Relaxed structures from a DFT study of these cases:
- C on Si's site with added H near the interface of pseudomorphic Si0.75Ge0.25 on Si(001)
- C on Si's site near the interface of pseudomorphic Si0.75Ge0.25 on Si(001)

They can include metastable forms and reference structures, such as a clean host or a free molecule. Learned potentials proposed many of the starting structures, and made any amorphous part.

A periodic cell (CGe30HSi209, charge -1), relaxed in r2SCAN:
241
Lattice="12.174 0 0 0 12.174 0 0 0 32.9198" pbc="T T T"
Si 7.92 0.588 0.687
Si 11.573 1.842 0.693
Si 3.043 3.022 0.707
Si 6.684 4.276 0.686
Ge 10.348 5.465 0.712
Si 1.833 6.675 0.706
Si 5.47 7.911 0.706
Ge 9.124 9.124 0.713
Ge 0.634 10.299 0.69
Si 4.274 11.555 0.714
Ge 0.019 0.017 2.091
Si 3.662 1.208 2.082
Ge 7.313 2.436 2.083
Si 10.973 3.625 2.105
Si 2.411 4.843 2.061
Si 6.108 6.098 2.057
Si 9.754 7.301 2.12
Si 1.233 8.472 2.109
Si 4.86 9.729 2.088
Si 8.477 10.97 2.09
Ge 4.249 5.496 3.442
Si 7.911 6.709 3.44
Si 1.866 0.61 3.473
Si 5.471 1.797 3.464
Si 9.164 3.029 3.479
Si 0.604 4.275 3.462
Si 11.581 7.895 3.479
Si 3.041 9.135 3.469
Si 6.672 10.351 3.464
Ge 10.308 11.568 3.5
Si 6.088 0.005 4.845
Si 3.614 7.322 4.846
Si 7.296 8.518 4.796
Si 10.973 9.712 4.835
Si 2.467 10.976 4.832
Si 9.72 1.246 4.899
Ge 1.208 2.437 4.875
Ge 4.869 3.627 4.881
Ge 8.532 4.879 4.858
Si 0.005 6.08 4.861
Si 7.885 0.649 6.231
Si 1.821 6.693 6.231
Ge 5.479 7.895 6.213
Ge 9.132 9.089 6.211
Ge 0.617 10.377 6.231
Si 4.26 11.624 6.209
Si 11.53 1.836 6.279
Si 3.027 3.059 6.29
Si 6.704 4.262 6.269
Si 10.379 5.475 6.258
Si 3.652 1.237 7.628
Si 7.298 2.451 7.63
Si 10.95 3.664 7.649
Si 2.426 4.891 7.631
Si 6.077 6.064 7.633
Si 9.719 7.26 7.628
Si 1.207 8.51 7.593
Ge 4.881 9.799 7.611
Ge 8.534 10.986 7.625
Si 12.169 0.04 7.652
Si 1.827 0.649 9
Si 5.469 1.873 8.991
Si 9.114 3.054 9.011
Si 0.607 4.288 9.008
Si 4.257 5.463 9
Si 7.897 6.667 8.987
Ge 11.55 7.934 9.011
Ge 3.003 9.162 9.011
Si 6.706 10.376 9.019
Si 10.369 11.595 9.034
Ge 6.11 0.053 10.395
Si 9.723 1.236 10.379
Si 1.246 2.479 10.367
Si 4.861 3.666 10.395
Si 8.472 4.868 10.376
Si 0.017 6.097 10.396
Ge 3.654 7.288 10.421
Ge 7.306 8.522 10.391
Si 10.947 9.782 10.421
Si 2.373 11.007 10.384
Ge 10.31 5.538 11.749
Si 7.94 0.673 11.806
Ge 11.581 1.832 11.75
Si 3.036 3.083 11.77
Si 6.669 4.29 11.782
Si 1.8 6.7 11.803
Si 5.49 7.896 11.814
Si 9.128 9.187 11.789
Si 0.601 10.368 11.779
Ge 4.212 11.602 11.779
Si 1.227 8.551 13.138
Si 3.601 1.271 13.158
Si 7.321 2.501 13.165
Ge 10.947 3.69 13.19
Si 2.44 4.895 13.162
Si 6.069 6.094 13.2
Si 9.686 7.367 13.156
Ge 4.865 9.734 13.2
Si 8.512 11.006 13.154
Si 0.004 12.172 13.161
Si 1.816 0.606 14.526
Ge 5.46 1.868 14.54
Si 0.64 4.29 14.528
Ge 11.541 7.98 14.524
Si 10.336 11.611 14.501
Si 9.097 3.141 14.582
Si 4.223 5.522 14.576
Si 7.896 6.734 14.551
Si 3.004 9.127 14.575
Si 6.718 10.39 14.558
Si 6.06 0.007 15.927
Ge 9.712 1.263 15.919
Ge 1.229 2.456 15.923
Si 4.866 3.717 15.944
Ge 0.014 6.1 15.937
Si 7.29 8.555 15.914
Si 10.917 9.832 15.9
Si 2.411 10.97 15.907
Si 8.543 4.969 15.979
Si 3.593 7.334 15.984
Si 7.855 0.641 17.294
Si 11.55 1.895 17.314
Si 3.068 3.09 17.318
Si 6.704 4.316 17.293
Si 5.466 7.939 17.283
Si 9.112 9.194 17.262
Si 0.565 10.412 17.262
Si 4.23 11.57 17.279
Si 10.366 5.597 17.387
Si 1.762 6.774 17.403
Si 12.15 0.052 18.632
Si 3.648 1.228 18.648
Si 7.297 2.476 18.649
Si 8.46 10.989 18.63
Si 10.97 3.715 18.677
Si 2.443 4.907 18.684
Si 6.158 6.144 18.661
Si 9.928 7.55 18.715
Si 0.922 8.604 18.717
Si 4.773 9.724 18.651
C 11.429 8.319 19.694
Si 1.83 0.569 20.003
Si 5.479 1.831 20.009
Si 9.137 3.062 20.008
Si 4.309 5.498 20.015
Si 8.041 6.764 19.998
Si 2.904 9.083 20
Si 6.639 10.331 19.997
Si 10.315 11.585 19.964
Si 0.646 4.219 20.052
H 11.725 7.435 20.348
Si 10.986 9.632 21.072
Si 9.738 1.218 21.356
Si 1.236 2.385 21.36
Si 4.88 3.652 21.372
Si 8.55 4.894 21.366
Si 3.627 7.292 21.369
Si 7.295 8.518 21.364
Si 2.441 10.923 21.363
Si 6.085 12.168 21.359
Si 0.082 5.87 21.542
Si 9.211 9.08 22.606
Si 0.565 10.25 22.607
Si 7.924 0.583 22.713
Si 11.572 1.795 22.717
Si 3.05 3.028 22.725
Si 6.721 4.252 22.716
Si 5.47 7.891 22.715
Si 4.265 11.545 22.72
Si 10.372 5.399 22.767
Si 1.863 6.622 22.775
Si 9.758 7.275 24.045
Si 1.221 8.49 24.048
Si 8.578 10.9 24.017
Si 12.159 12.091 24.016
Si 3.658 1.195 24.077
Si 7.318 2.41 24.078
Si 10.946 3.59 24.117
Si 2.477 4.831 24.127
Si 6.094 6.066 24.084
Si 4.88 9.717 24.076
Si 1.814 0.555 25.4
Si 5.491 1.796 25.436
Si 0.617 4.226 25.442
Si 7.936 6.673 25.423
Si 11.575 7.883 25.422
Si 3.043 9.105 25.422
Si 6.738 10.306 25.402
Si 10.358 11.526 25.425
Si 9.13 2.983 25.474
Si 4.3 5.432 25.475
Si 9.742 1.161 26.818
Si 1.219 2.388 26.784
Si 4.903 3.61 26.822
Si 8.53 4.839 26.796
Si 0.006 6.059 26.796
Si 3.661 7.279 26.791
Si 7.322 8.491 26.79
Si 10.968 9.704 26.791
Si 2.443 10.928 26.788
Si 6.115 12.133 26.776
Si 3.051 3.005 28.15
Si 5.488 7.889 28.147
Si 4.277 11.537 28.142
Si 7.916 0.564 28.171
Si 11.574 1.795 28.163
Si 6.718 4.228 28.177
Si 10.354 5.45 28.158
Si 1.834 6.674 28.153
Si 9.141 9.105 28.16
Si 0.619 10.322 28.154
Si 3.668 1.19 29.518
Si 7.32 2.4 29.533
Si 10.965 3.627 29.525
Si 2.443 4.843 29.509
Si 6.087 6.062 29.518
Si 9.741 7.276 29.518
Si 1.229 8.501 29.519
Si 4.882 9.712 29.511
Si 8.526 10.924 29.535
Si 0.014 12.147 29.522
Si 1.84 0.587 30.884
Si 5.484 1.807 30.894
Si 9.14 3.016 30.892
Si 0.623 4.244 30.881
Si 4.26 5.459 30.886
Si 7.908 6.678 30.879
Si 11.57 7.889 30.872
Si 3.061 9.108 30.88
Si 6.694 10.325 30.89
Si 10.359 11.551 30.883
Si 1.23 2.419 32.247
Si 8.502 4.849 32.233
Si 0.025 6.079 32.24
Si 7.278 8.495 32.244
Si 10.96 9.717 32.22
Si 2.481 10.942 32.237
Si 9.754 1.198 32.261
Si 4.864 3.637 32.256
Si 3.654 7.286 32.258
Si 6.093 12.154 32.256

A periodic cell (CGe30HSi209, charge -1), relaxed in r2SCAN:
241
Lattice="12.174 0 0 0 12.174 0 0 0 32.9198" pbc="T T T"
Si 7.913 0.603 0.684
Si 11.563 1.858 0.688
Si 3.038 3.036 0.706
Si 6.68 4.291 0.685
Ge 10.343 5.479 0.711
Si 1.829 6.688 0.705
Si 5.469 7.93 0.699
Ge 9.12 9.139 0.71
Ge 0.628 10.314 0.687
Si 4.268 11.57 0.71
Ge 0.011 0.03 2.088
Si 3.658 1.22 2.081
Ge 7.309 2.447 2.083
Si 10.968 3.636 2.106
Si 2.407 4.854 2.062
Si 6.105 6.113 2.054
Si 9.749 7.313 2.12
Si 1.229 8.484 2.108
Si 4.856 9.742 2.086
Si 8.471 10.982 2.088
Ge 4.249 5.501 3.443
Si 7.91 6.714 3.442
Si 1.862 0.614 3.472
Si 5.468 1.801 3.466
Si 9.162 3.033 3.482
Si 0.603 4.279 3.465
Si 11.58 7.899 3.48
Si 3.039 9.139 3.47
Si 6.669 10.356 3.466
Ge 10.305 11.572 3.502
Si 6.087 0.006 4.848
Si 7.293 8.519 4.801
Si 10.972 9.713 4.838
Si 2.465 10.978 4.833
Si 9.72 1.247 4.903
Ge 1.209 2.439 4.879
Ge 4.868 3.63 4.885
Ge 8.531 4.881 4.862
Si 0.004 6.081 4.865
Si 3.612 7.323 4.851
Si 7.886 0.643 6.237
Si 1.822 6.686 6.238
Ge 5.479 7.888 6.221
Ge 9.133 9.084 6.215
Ge 0.619 10.37 6.236
Si 4.26 11.618 6.215
Si 11.534 1.829 6.284
Si 3.03 3.053 6.297
Si 6.706 4.256 6.276
Si 10.38 5.468 6.264
Si 3.655 1.228 7.638
Si 7.302 2.442 7.638
Si 2.428 4.88 7.642
Si 6.077 6.054 7.644
Si 9.72 7.252 7.634
Si 1.209 8.502 7.6
Ge 4.882 9.791 7.62
Ge 8.536 10.979 7.631
Si 0.001 0.03 7.66
Si 10.955 3.654 7.656
Si 1.835 0.63 9.013
Si 5.476 1.857 9.003
Si 9.123 3.035 9.02
Si 0.612 4.268 9.021
Si 4.259 5.444 9.015
Si 7.901 6.654 8.995
Ge 11.554 7.918 9.02
Ge 3.006 9.145 9.021
Si 6.71 10.363 9.027
Si 10.375 11.578 9.041
Ge 6.119 0.036 10.409
Si 9.732 1.214 10.391
Si 1.25 2.454 10.384
Si 4.862 3.642 10.414
Si 8.481 4.851 10.381
Si 0.023 6.079 10.406
Ge 3.658 7.271 10.435
Ge 7.311 8.507 10.401
Si 10.952 9.764 10.43
Si 2.383 10.986 10.401
Si 7.956 0.641 11.822
Ge 11.588 1.796 11.772
Si 3.039 3.043 11.796
Si 6.682 4.266 11.787
Ge 10.318 5.514 11.761
Si 1.805 6.675 11.817
Si 5.497 7.878 11.826
Si 9.136 9.164 11.801
Si 0.607 10.342 11.793
Ge 4.228 11.575 11.798
Si 3.599 1.223 13.193
Si 7.332 2.474 13.168
Ge 10.954 3.662 13.2
Si 2.445 4.865 13.176
Si 6.087 6.071 13.2
Si 9.699 7.345 13.169
Si 1.234 8.525 13.154
Ge 4.886 9.71 13.228
Si 8.53 10.974 13.179
Si 0.009 12.132 13.191
Ge 5.478 1.833 14.544
Si 0.644 4.254 14.544
Ge 11.549 7.957 14.547
Si 10.352 11.553 14.545
Si 1.816 0.535 14.577
Si 9.104 3.109 14.593
Si 4.245 5.491 14.569
Si 7.908 6.712 14.561
Si 3.012 9.112 14.586
Si 6.749 10.352 14.595
Ge 9.717 1.226 15.925
Ge 1.231 2.411 15.936
Si 4.882 3.685 15.937
Ge 0.024 6.071 15.945
Si 6.073 12.153 15.942
Si 8.546 4.943 15.982
Si 3.623 7.31 15.956
Si 7.339 8.516 15.965
Si 10.955 9.786 15.97
Si 2.373 10.887 15.991
Si 7.871 0.602 17.314
Si 11.556 1.824 17.327
Si 3.088 3.047 17.306
Si 6.706 4.29 17.297
Si 5.476 7.922 17.285
Si 9.175 9.114 17.349
Si 4.233 11.545 17.283
Si 10.369 5.548 17.393
Si 1.817 6.72 17.364
Si 0.578 10.222 17.424
Si 3.653 1.207 18.649
Si 2.458 4.863 18.648
Si 12.162 12.15 18.645
Si 7.301 2.449 18.654
Si 10.96 3.656 18.664
Si 6.131 6.121 18.659
Si 4.815 9.726 18.651
Si 8.496 10.95 18.655
Si 9.959 7.426 18.851
Si 0.993 8.286 18.974
Si 1.803 0.639 20.002
Si 5.474 1.833 20.011
Si 9.137 3.029 20.016
Si 0.596 4.338 19.997
Si 4.279 5.514 20.014
Si 7.99 6.722 20.012
H 1.397 6.929 20.016
C 11.455 7.975 20.003
Si 2.973 9.13 20.02
Si 6.662 10.329 20.008
Si 10.355 11.487 20.001
Si 0.064 6.428 21.04
Si 10.998 9.498 21.16
Si 6.085 -0.001 21.361
Si 9.751 1.172 21.354
Si 1.193 2.487 21.352
Si 4.868 3.671 21.362
Si 8.546 4.878 21.373
Si 3.66 7.337 21.386
Si 7.305 8.516 21.374
Si 2.431 10.981 21.359
Si 10.446 5.581 22.578
Si 0.571 10.284 22.628
Si 7.918 0.603 22.714
Si 11.559 1.836 22.709
Si 3.029 3.065 22.71
Si 6.704 4.269 22.712
Si 1.784 6.739 22.675
Si 5.487 7.917 22.732
Si 9.182 9.103 22.66
Si 4.256 11.578 22.721
Si 10.966 3.725 23.996
Si 2.396 4.901 24.044
Si 9.743 7.288 24.047
Si 8.558 10.938 24.037
Si 12.154 12.137 24.014
Si 3.647 1.234 24.069
Si 7.31 2.44 24.067
Si 6.09 6.088 24.083
Si 1.219 8.535 24.073
Si 4.875 9.749 24.078
Si 1.808 0.591 25.397
Si 5.479 1.835 25.426
Si 9.152 3.08 25.39
Si 0.594 4.268 25.415
Si 4.239 5.49 25.41
Si 7.924 6.7 25.429
Si 11.557 7.919 25.419
Si 3.043 9.144 25.432
Si 6.72 10.346 25.412
Si 10.353 11.569 25.421
Si 6.099 0.002 26.776
Si 9.748 1.243 26.764
Si 1.204 2.429 26.764
Si 4.858 3.663 26.778
Si 8.522 4.872 26.787
Si 12.168 6.094 26.786
Si 3.648 7.311 26.786
Si 7.31 8.524 26.789
Si 10.957 9.743 26.788
Si 2.436 10.968 26.788
Si 7.92 0.626 28.136
Si 11.565 1.834 28.148
Si 3.034 3.041 28.135
Si 6.688 4.266 28.144
Si 1.823 6.701 28.148
Si 5.479 7.916 28.144
Si 4.268 11.572 28.145
Si 10.345 5.481 28.153
Si 9.132 9.14 28.155
Si 0.61 10.353 28.15
Si 0.003 0.007 29.511
Si 3.654 1.226 29.511
Si 7.297 2.44 29.511
Si 10.956 3.657 29.521
Si 2.432 4.87 29.505
Si 6.079 6.09 29.511
Si 9.733 7.307 29.513
Si 1.22 8.528 29.515
Si 4.872 9.741 29.505
Si 8.523 10.974 29.51
Si 1.829 0.613 30.878
Si 5.474 1.833 30.886
Si 9.123 3.045 30.878
Si 0.615 4.267 30.88
Si 4.253 5.481 30.88
Si 7.902 6.702 30.873
Si 11.563 7.913 30.869
Si 3.053 9.13 30.877
Si 6.692 10.359 30.871
Si 10.351 11.579 30.874
Si 6.084 0.003 32.249
Si 1.22 2.44 32.246
Si 8.495 4.871 32.23
Si 0.019 6.101 32.239
Si 7.275 8.523 32.232
Si 10.952 9.741 32.214
Si 2.471 10.965 32.232
Si 9.74 1.224 32.251
Si 4.857 3.658 32.254
Si 3.648 7.306 32.255

A periodic cell (CGe30HSi209, net moment 1 μB), relaxed in r2SCAN:
241
Lattice="12.174 0 0 0 12.174 0 0 0 32.9198" pbc="T T T"
Si 7.912 0.605 0.686
Si 11.557 1.862 0.693
Si 3.035 3.039 0.711
Si 6.678 4.293 0.69
Ge 10.341 5.482 0.715
Si 1.828 6.692 0.71
Si 5.47 7.935 0.706
Ge 9.12 9.142 0.712
Ge 0.627 10.316 0.69
Si 4.267 11.572 0.713
Ge 0.01 0.031 2.088
Si 3.658 1.22 2.082
Ge 7.308 2.448 2.084
Si 10.965 3.639 2.108
Si 2.405 4.856 2.064
Si 6.104 6.114 2.056
Si 9.749 7.315 2.121
Si 1.229 8.486 2.109
Si 4.856 9.745 2.088
Si 8.472 10.983 2.088
Ge 4.25 5.497 3.442
Si 7.911 6.709 3.441
Si 1.863 0.61 3.47
Si 5.47 1.797 3.464
Si 9.162 3.029 3.481
Si 0.603 4.275 3.464
Si 11.581 7.894 3.479
Si 3.041 9.136 3.469
Si 6.672 10.353 3.464
Ge 10.308 11.567 3.498
Si 6.09 0.001 4.844
Si 3.613 7.317 4.846
Si 7.295 8.513 4.796
Si 10.974 9.707 4.834
Si 2.467 10.972 4.829
Si 9.723 1.24 4.898
Ge 1.211 2.433 4.874
Ge 4.871 3.624 4.88
Ge 8.533 4.876 4.859
Si 0.005 6.075 4.862
Si 7.892 0.631 6.229
Si 1.826 6.675 6.231
Ge 5.482 7.875 6.212
Ge 9.137 9.072 6.208
Ge 0.623 10.358 6.228
Si 4.265 11.607 6.206
Si 11.54 1.816 6.277
Si 3.034 3.042 6.29
Si 6.709 4.244 6.269
Si 10.384 5.456 6.258
Si 3.661 1.215 7.627
Si 7.308 2.429 7.627
Si 10.962 3.64 7.646
Si 2.433 4.868 7.632
Si 6.081 6.041 7.634
Si 9.724 7.239 7.625
Si 1.213 8.489 7.59
Ge 4.886 9.776 7.606
Ge 8.541 10.964 7.62
Si 0.007 0.016 7.651
Si 1.844 0.61 9.001
Si 5.484 1.838 8.989
Si 9.131 3.015 9.005
Si 0.619 4.25 9.009
Si 4.266 5.427 9.003
Si 7.907 6.635 8.983
Ge 11.56 7.899 9.008
Ge 3.013 9.128 9.008
Si 6.715 10.341 9.01
Si 10.382 11.557 9.027
Ge 6.123 0.01 10.388
Si 9.737 1.191 10.373
Si 1.26 2.433 10.367
Si 4.872 3.622 10.396
Si 8.49 4.828 10.363
Si 0.03 6.059 10.391
Ge 3.666 7.254 10.418
Ge 7.318 8.487 10.386
Si 10.96 9.744 10.417
Si 2.393 10.966 10.39
Ge 11.598 1.768 11.747
Ge 10.325 5.487 11.742
Si 7.959 0.606 11.796
Si 3.053 3.015 11.774
Si 6.694 4.238 11.766
Si 1.816 6.65 11.799
Si 5.505 7.855 11.809
Si 9.145 9.137 11.784
Si 0.617 10.317 11.776
Ge 4.241 11.549 11.787
Si 7.331 2.432 13.136
Si 2.461 4.835 13.148
Si 9.707 7.316 13.149
Si 1.249 8.499 13.134
Si 3.612 1.198 13.178
Ge 10.96 3.629 13.171
Si 6.104 6.046 13.174
Ge 4.904 9.684 13.218
Si 8.535 10.945 13.161
Si 0.018 12.108 13.17
Ge 5.489 1.8 14.534
Si 9.104 3.051 14.545
Si 0.66 4.211 14.504
Si 4.269 5.453 14.535
Si 7.918 6.686 14.544
Ge 11.565 7.917 14.518
Si 10.359 11.529 14.518
Si 1.824 0.513 14.554
Si 3.027 9.078 14.569
Si 6.768 10.32 14.592
Ge 9.718 1.189 15.907
Ge 1.237 2.383 15.918
Si 4.892 3.657 15.922
Si 8.531 4.872 15.915
Ge 0.042 6.021 15.902
Si 3.671 7.271 15.919
Si 10.948 9.748 15.926
Si 6.086 12.122 15.935
Si 7.369 8.488 15.968
Si 2.403 10.869 15.962
Si 7.884 0.566 17.309
Si 11.563 1.774 17.303
Si 3.097 3.015 17.286
Si 6.716 4.262 17.281
Si 10.367 5.427 17.284
Si 1.869 6.649 17.297
Si 5.496 7.899 17.278
Si 4.244 11.519 17.279
Si 9.22 9.065 17.359
Si 0.567 10.238 17.355
Si 3.663 1.185 18.641
Si 7.308 2.426 18.643
Si 10.971 3.607 18.638
Si 2.495 4.834 18.639
Si 6.173 6.107 18.648
Si 4.797 9.692 18.648
Si 10.027 7.254 18.726
Si 1.029 8.312 18.727
Si 8.497 10.911 18.66
Si 12.166 12.125 18.657
C 11.686 7.567 19.736
Si 1.817 0.608 19.998
Si 5.479 1.823 20.004
Si 9.123 3.075 20.004
Si 0.632 4.257 19.966
Si 4.316 5.493 20.001
Si 8.042 6.74 19.995
Si 2.925 9.075 19.998
Si 6.643 10.329 20.006
Si 10.299 11.626 20.005
H 11.396 8.441 20.379
Si 12.139 6.213 21.089
Si 6.078 0 21.365
Si 9.716 1.267 21.374
Si 1.214 2.446 21.355
Si 4.874 3.658 21.36
Si 8.514 4.897 21.363
Si 3.658 7.309 21.36
Si 7.311 8.528 21.358
Si 2.419 10.952 21.353
Si 10.841 10.062 21.61
Si 10.386 5.567 22.613
Si 1.752 6.742 22.613
Si 7.898 0.624 22.729
Si 11.56 1.859 22.718
Si 3.034 3.067 22.711
Si 6.691 4.277 22.722
Si 5.481 7.926 22.717
Si 4.244 11.575 22.716
Si 9.067 9.17 22.786
Si 0.627 10.418 22.779
Si 10.969 3.731 24.024
Si 2.381 4.919 24.02
Si 0 0.065 24.121
Si 3.641 1.24 24.076
Si 7.298 2.456 24.082
Si 6.076 6.103 24.079
Si 9.741 7.32 24.065
Si 1.202 8.534 24.062
Si 4.864 9.755 24.079
Si 8.485 11 24.13
Si 5.466 1.849 25.438
Si 9.141 3.092 25.405
Si 0.6 4.296 25.427
Si 4.22 5.511 25.404
Si 7.911 6.711 25.431
Si 11.556 7.938 25.436
Si 3.03 9.146 25.427
Si 1.83 0.657 25.468
Si 6.661 10.379 25.471
Si 10.341 11.598 25.456
Si 6.061 0.033 26.82
Si 9.738 1.266 26.794
Si 1.213 2.483 26.811
Si 4.841 3.684 26.779
Si 8.513 4.889 26.796
Si 12.164 6.113 26.8
Si 3.639 7.325 26.792
Si 7.301 8.539 26.798
Si 10.951 9.763 26.804
Si 2.427 10.978 26.796
Si 6.675 4.28 28.146
Si 7.905 0.642 28.155
Si 11.562 1.858 28.167
Si 3.039 3.077 28.17
Si 10.338 5.495 28.16
Si 1.819 6.718 28.161
Si 5.472 7.924 28.152
Si 9.124 9.151 28.163
Si 0.606 10.368 28.162
Si 4.241 11.586 28.175
Si 12.172 0.023 29.52
Si 3.637 1.243 29.532
Si 7.284 2.457 29.521
Si 10.949 3.676 29.536
Si 2.431 4.898 29.53
Si 6.072 6.1 29.519
Si 9.728 7.319 29.52
Si 1.216 8.543 29.525
Si 4.867 9.75 29.515
Si 8.517 10.985 29.518
Si 1.818 0.626 30.894
Si 5.466 1.841 30.896
Si 9.114 3.057 30.885
Si 0.61 4.281 30.891
Si 4.254 5.496 30.898
Si 7.897 6.709 30.878
Si 11.559 7.922 30.875
Si 3.051 9.138 30.886
Si 6.689 10.365 30.879
Si 10.347 11.588 30.879
Si 8.49 4.88 32.237
Si 0.014 6.111 32.247
Si 7.273 8.529 32.236
Si 10.949 9.749 32.218
Si 2.469 10.973 32.237
Si 6.082 0.009 32.254
Si 9.735 1.232 32.254
Si 1.212 2.452 32.256
Si 4.852 3.665 32.263
Si 3.648 7.318 32.267
